Formula; Symmetry; Case; Method; Remark; Result
In-Ga-O in the amorphous phase (In:Ga at. ratio 1:1); -; O atom (bonded to 4 In at 2.16 to 2.27 Å), sample 8, generated by quenching, no defect introduced; HSE06 on r2SCAN geometries; "such values missed their lab check; a learned potential made the glass"; quadrupole coupling C_Q of ¹⁷O 2.81 MHz
Hf(NH3)F3* dissociation to Hf(NH3)F2* + F* on the HfN(100) surface exposing both Hf and N; -; -; rev-vdW-DF2; -; "Hf-F distance in the transition state (breaking bond) 3.42 Å; magnitude of the transition state's imaginary frequency (rigid slab) 51 cm-1; net Bader charge on the adsorbate in the transition state -0.90 e; zero-point correction to the forward barrier 0.03 eV"
(0001) surface of β-Si3N4 bearing 6.0 NH2 and 6.0 NH per square nanometer; -; "band of the Mo-N stretch of N bonded to two C and Mo (mixed with the skeletal bend at Mo bonded to four N; the higher in wavenumber of 2 such; one mode per cell) at the reacting site after the step N-H* + Mo(NtBu)2(NMe2)2 → N-Mo(NtBu)2(NMe2)* + HNMe2, in-plane cell area of 1.5 nm²"; r2SCAN+rVV10; the product may have lower forms; "mean length of the stretching bonds 1.968 Å; Cartesian force constant between the bond's two atoms (along the bond) 17.6 eV/Å²; share of the named motion in the band 19 %"
hexagonal La2O3; P-3m1; Si on La's site next to a vacancy of O, charge +3, at a 4-fold site of O, 6-fold site of O and a 4-fold site of O, C1 symmetry, local vibrational mode: the 2nd highest of 4; DFT (r2SCAN); its lab check passed, but had no case like this; isotope shift of the harmonic wavenumber (³⁰Si in place of ²⁸Si at the defect's Si) -12.7 cm-1
gas-phase protolysis NbH3Cp2 + CH3OH → NbH2(CH3O)Cp2 + H2; -; -; r2SCAN-D4//ωB97X-D3(BJ); the same calculation in ωB97M-V missed its lab check on activation energies; activation enthalpy at 298 K (from separated reactants, singlet path) 125.5 kJ/mol
Si (silicon); Fd-3m; Mn on Si's site at the 90° Shockley partial, Burgers vector 1/6⟨112⟩, line along ⟨110⟩, glide plane (111), core structure: glide set, with the double-period reconstruction, one defect per 15.4 Å of line; DFT (r2SCAN); this method missed its lab check; "binding energy to the dislocation (positive if they attract, Fermi level 0.07 eV above the valence band) 0.87 eV; binding energy to the dislocation (positive if they attract, Fermi level 0.59 eV above the valence band) 1.17 eV"
amorphous In-Zn oxide (In:Zn = 1:2); -; O atom (bonded to 2 In and 2 Zn at 2.01 to 2.24 Å), defect-free, quenched sample 3; HSE06 on r2SCAN geometries; "such values missed their lab check; a learned potential made the glass"; quadrupole coupling C_Q of ¹⁷O -1.45 MHz
diffusion of the interstitial C along the Σ3 (111)[1-10] symmetric tilt grain boundary in fluorite NiSi2; -; -; RPBE; "not checked against measurements; some host atoms leave their sites in the lowest form"; "migration barrier (along [1-10]) 0.67 eV; migration barrier (along [11-2]) 0.67 eV; migration barrier in the easiest direction minus the bulk's 0.22 eV; migration barrier in the easiest direction minus the bulk's, plus the segregation energy -1.00 eV"
the transition state of the gas-phase oxidative addition IrCp(CO) + HBr → IrHCpBr(CO); -; triplet path; ωB97X-D3(BJ); -; "magnitude of the imaginary frequency 20 cm-1; total Hirshfeld charge on the first reactant's atoms 0.23 e; net spin population on the first reactant's atoms 1.39"
diffusion of the pair of substitutional Ti and a vacancy on Si sites along the (011) twin boundary in MnP-type NiSi; -; -; DFT (PBEsol); not checked against measurements; "migration barrier (along [100]) 1.75 eV; migration barrier (along [01-1]) 1.75 eV; migration barrier in the easiest direction minus the bulk's 0.56 eV; migration barrier in the easiest direction minus the bulk's, plus the segregation energy 0.13 eV"
Al-substituted ZnO in the rocksalt structure (cation-site occupancy: 8.33% Al, 4.17% compensating vacancies); -; zero external stress, random alloy modelled by one Zn42Al4O48 SQS; r2SCAN+rVV10; -; volume per cation site 18.91 Å³
amorphous InGaZnO4 with 6.9 OH/nm²; -; band of the umbrella of CH3 bonded to C (one mode per cell) at the reacting site after the step O-H* + ZnEt2 → O-ZnEt* + C2H6, in-plane cell area of 1.2 nm²; DFT (PBEsol); "such values missed their lab check in r2SCAN+rVV10; one small patch, and a learned potential made the glass; the product may have lower forms"; harmonic wavenumber 1337 cm-1
trigonal LN; -; Ca_Nb; hybrid DFT (HSE06); this charge state isn't settled; "distance from the Ca atom to its nearest neighbour, O (charge +3) 2.17 Å; displacement of the Ca atom from the lattice site (charge +3) 0.26 Å; distance from the Ca atom to its nearest neighbour, O (charge +1) 2.20 Å; displacement of the Ca atom from the lattice site (charge +1) 0.17 Å; distance from the Ca atom to its nearest neighbour, O (charge -3) 2.19 Å; displacement of the Ca atom from the lattice site (charge -3) 0.04 Å"
tetragonal (P42/nmc) HfO2 with S on 1.56% of the anion sites; -; Hf32O63S supercell, zero stress; DFT (r2SCAN); "not checked against measurements; the tetragonal cell is distorted, and is tetragonal only on average; the cell is held, and may deform if free"; mean optical permittivity 4.60
α-arsenic selenide; -; Ir_As, at the 4e position coordinated by 3 Se atoms, mean bond length 2.43 Å, using elemental reservoirs; hybrid DFT (HSE06); "a lower state may be missing; a hybrid suits this metal reservoir poorly; not checked against measurements"; "formation energy with Fermi level in mid gap 0.86 eV; most stable charge with Fermi level in mid gap 0.00 e; formation energy with Fermi level at valence band top (charge +2) 0.50 eV; formation energy with Fermi level at valence band top (charge +1) 0.65 eV; formation energy with Fermi level at valence band top (charge 0) 0.86 eV; formation energy with Fermi level at valence band top (charge -2) 3.83 eV"
Ga-Zn-O in the amorphous phase (Ga:Zn at. ratio 1:2); -; "Zn atom (bonded to 4 O; 2.93 Å from the defect) at interstitial H (charge -1; as H on metal; nearest metals Zn at 1.6 Å, Zn at 1.7 Å, Ga at 2.5 Å, Zn at 2.9 Å and Zn at 2.9 Å)"; HSE06 on r2SCAN geometries; "such values missed their lab check; a learned potential made the glass; usually not the lowest form at this charge; includes a lasting rearrangement of the glass"; quadrupole coupling C_Q of ⁶⁷Zn 14.3 MHz